DFT results

Formula, Symmetry, Case, Method, Remark, Result
α-quartz SiO2, P3221, "interstitial O, in its lowest form at each charge", HSE06, the supercell may bias an open shell's anisotropy; it may have changed its form; not checked against measurements, transition level above the valence band top at +2% biaxial strain in the (001) plane (-1/-2) 4.361 eV
4H-SiC, -, "O–H complex (O(C)–H(i)), ground-state structure at each charge state q", HSE06, the pair may not be bound; it may have changed its form; not checked against measurements, transition level above the valence band top at +2% biaxial strain in the (001) plane (+3/+1) 0.203 eV